Calculated properties

Q: What does r2SCAN give for LaSc2S4 (Cmcm)?
A: The La-5d N(EF) per eV per La atom is 0.28, the La-4f N(EF) per eV per La atom is 0.18, the Sc-3d N(EF) per eV per Sc atom is 0.78 and the S-3p N(EF) per eV per S atom is 0.041.

Task: estimate the r2SCAN result for SrB2S4 (Cc).
Answer: effective mass mn* for electrons 9° away from [10−1] 0.70 m0, effective mass mn* for electrons 14° away from [101] 1.4 m0 and effective electron mass in the b direction 3.1 m0

Q: What does r2SCAN+rVV10 shifted to the HSE06 gap give for BaSn3S6 (P21/m)?
A: The refractive index at 589 nm for light polarized along b is 2.43, the refractive index at 589 nm nearly normal to the bc plane is 2.70 and the n (λ = 589 nm, E at 7° to c) is 3.28.

Q: What does r2SCAN give for FePt2Cu (I4/mmm)?
A: The Fe spin moment magnitude (with SOC) is 3.43 Bohr magnetons, the Pt spin moment magnitude (with SOC) is 0.33 Bohr magnetons and the total spin moment M_spin with spin–orbit coupling (SOC) is 4.01 μB per formula unit.

Task: estimate the r2SCAN result for RaCuSF (P4/nmm).
Answer: energy separation ΔE to the next valence band 0.00 eV

Task: estimate the r2SCAN result for TaNiIr (C2/m).
Answer: Ta-5d N(EF) per eV per Ta atom 0.52, Ni-3d N(EF) per eV per Ni atom 0.66 and Ir-5d N(EF) per eV per Ir atom 0.21

Q: What does r2SCAN+U give for K2MnP2O7 (P21/c)?
A: The mean net atomic charge of K from Bader analysis is 0.87 e, the mean net atomic charge of Mn from Bader analysis is 1.64 e, the mean net atomic charge of P from Bader analysis is 3.85 e and the mean net atomic charge of O from Bader analysis is -1.58 e.

Task: estimate the r2SCAN result for Y7O6F9 (C2).
Answer: effective mass of holes in the b direction 0.77 m0 and hole mass parallel to the c-axis 17 m0